Calculated properties

[ωB97M-V with measured sublimation enthalpies and rev-vdW-DF2's formation energy of the solid] reaction 2 CoCp(CO)2(g) + 1/2 Si2Cl6(g) + 5/2 H2(g) → Co2Si(s) + 2 CpH(g) + 4 CO(g) + 3 HCl(g) (remark: this method missed its lab check): reaction enthalpy at 298 K = 0.58 eV
[ωB97M-V with measured sublimation enthalpies] the reaction Ru(EtCp)2(g) + 19 H2(g) → Ru(s) + 14 CH4(g) (remark: this method missed its lab check): reaction enthalpy at 298 K = -12.84 eV
[ωB97M(2) with measured sublimation enthalpies] reaction IrCl(CO)3(g) + Al(CH3)2Cl(g) + 1/2 H2(g) → Ir(s) + Al(CH3)Cl2(g) + 3 CO(g) + CH4(g) (remark: the same calculation in ωB97M-V missed its lab check): reaction enthalpy at 298 K = 0.18 eV
[CCSD(T) with measured sublimation enthalpies] reaction MoCp(CO)2(NO)(g) + 3 O2(g) → Mo(s) + 3 CO2(g) + HCN(g) + 3 CO(g) + 2 H2(g): reaction enthalpy at 298 K = -12.23 eV
[ωB97M(2) with measured sublimation enthalpies] the reaction 1/2 [RhCl(CO)2]2(g) + 1/4 N2H4(g) → Rh(s) + 2 CO(g) + 1/4 N2(g) + HCl(g) (remark: the same calculation in ωB97M-V missed its lab check): reaction enthalpy at 298 K = 0.86 eV
[ωB97M-V with measured sublimation enthalpies and rev-vdW-DF2's formation energy of the solid] reaction MoO2Br2(g) + 3 SiH3CH3(g) → MoSi2(s) + SiBr2(g) + 2 CO(g) + 15/2 H2(g) + CH3(g) (remark: this method missed its lab check): reaction enthalpy at 298 K = 3.30 eV
[CCSD(T) with measured sublimation enthalpies and rev-vdW-DF2's formation energy of the solid] reaction TiCl4(g) + 5/2 SiH4(g) → TiSi2(s) + 1/2 SiCl2(g) + 7/2 H2(g) + 3 HCl(g): reaction enthalpy at 298 K = 1.93 eV
[ωB97M(2) with measured sublimation enthalpies and rev-vdW-DF2's formation energy of the solid] reaction Cu(acac)2(g) + 4 AlH3(N(CH3)3)(g) → CuAl2(s) + 2 AlH2(acac)(g) + 4 N(CH3)3(g) + 4 H2(g), acac: acetylacetonate (remark: the same calculation in ωB97M-V missed its lab check): reaction enthalpy at 298 K = -3.35 eV